Al2SiO (space group R-3m), (01-15) surface
functional: r2SCAN meta-GGA
surface energy: 0.37 J/m2

CdCN2 (space group R-3m)
functional: r2SCAN meta-GGA
shear modulus: 24 GPa
Young's modulus: 65 GPa

NiOsIr (space group Imm2)
functional: r2SCAN meta-GGA
bulk modulus: 349 GPa

Sc2Ni12P7 (space group P-6)
functional: r2SCAN meta-GGA
formation energy: -0.80 eV/atom

ThTaMoO6 (space group P2_1/c), neutral missing Mo atom
functional: r²SCAN+U+rVV10
change of the net moment by a vacancy: 2 μB

HfTi2AlC2 (space group P6_3/mmc)
functional: r2SCAN meta-GGA
net magnetic moment: 0.00 μB/atom

MoS2 (space group P-6m2)
functional: r²SCAN+rVV10
net magnetic moment: 0.00 μB/atom

LuBi3O6 (space group C222)
functional: r²SCAN+U
net magnetic moment: 0.00 μB/atom

KBa3CaB3N6 (space group R-3m)
functional: HSE06 hybrid DFT
formation energy: -1.02 eV/atom

RuIr2Ge7 (space group I4/mmm), (1 1 2) surface plane
functional: r2SCAN meta-GGA
work function: 4.54 eV

Ni3Rh2O6 (space group C2/m), (131) surface
functional: the study of adsorption in HSE06+D4 (starting from r²SCAN's structures)
adsorption energy of H2O by HSE06+D4: -0.99 eV
adsorption energy of NH3 by HSE06+D4: -1.59 eV
adsorption energy of H2O less that of NH3 by HSE06+D4: 0.59 eV

Cu3SnS4 (space group I-42m)
functional: r2SCAN meta-GGA
bulk modulus: 81 GPa

Sc2W3O12 (space group P213)
functional: r2SCAN meta-GGA
formation energy: -2.79 eV/atom
measured: Sc2W3O12 (Pbcn): formation enthalpy = -4657 kJ/mol

LaPt4Hg (space group F-43m), (3 3 1) surface plane
functional: r2SCAN meta-GGA
surface energy: 1.48 J/m2

VNiPt (space group Imm2)
functional: r2SCAN meta-GGA
shear modulus: 104 GPa
Young's modulus: 276 GPa

CeTh3O8 (space group I-43m)
functional: r2SCAN meta-GGA
bulk modulus: 197 GPa

MgBe12C5N2 (space group P-3m1)
functional: r²SCAN+rVV10
shear modulus: 220 GPa
Young's modulus: 485 GPa

TiW4 (space group I4/mmm), (107) surface
functional: r2SCAN meta-GGA
surface energy: 3.31 J/m2

V5B6 (space group Pmma)
functional: r2SCAN meta-GGA
density: 5.59 g/cm³
energy above competing phases: 9 meV/atom
cohesive energy: 6.39 eV/atom
states at Fermi level: 0.33 per eV per atom

ordered Ta0.5Nb0.5Si2 (space group Amm2)
functional: r²SCAN+rVV10
density: 7.19 g/cm³
energy above competing phases: 178 meV/atom
cohesive energy: 6.08 eV/atom
states at Fermi level: 0.37 per eV per atom

inverse spinel MgGa2O4 (space group P4_122)
functional: HSE06 hybrid DFT
volume: 10.1 Å³/atom

Hf15SnGe16 (space group Cm)
functional: r2SCAN meta-GGA
formation energy: -0.56 eV/atom

RuGe20Te2 (space group P-3m1), neutral missing Ge atom
functional: r²SCAN+rVV10
change of the net moment by a vacancy: 0.00 μB

Li3Ca2PN4 (space group P2_1/m)
functional: r2SCAN meta-GGA
net magnetic moment: 0.00 μB/atom

Cu3Sc2IrO6 (space group C2/m)
functional: r²SCAN+U
net magnetic moment: 0.00 μB/atom

Rb2NiTe2 (space group C2/m), (110) surface, no spin
functional: r²SCAN+rVV10
ionization energy: 2.94 eV

NdAlB4 (space group Cmmm)
functional: r2SCAN meta-GGA
volume: 10.9 Å³/atom

BaLaSbO (space group P4/nmm)
functional: r²SCAN+rVV10
formation energy: -2.30 eV/atom

Tl4Ru6O19 (space group R3)
functional: r2SCAN meta-GGA
net magnetic moment: 0.01 μB/atom

η′-Cu6Sn5, (1 1 2) surface plane
functional: RPBE
work function: 4.16 eV

LiCa7Fe8Te8O48 (space group P1)
functional: r²SCAN+U
remark: the magnetic order is undecided
largest atomic moment: 3.39 μB
magnetisation: 0.40 T
lead of parallel spins over the best other order: 0.0 meV per magnetic atom

Hf3MoTe3O2F16 (space group C2)
functional: r²SCAN+D4
formation energy: -3.08 eV/atom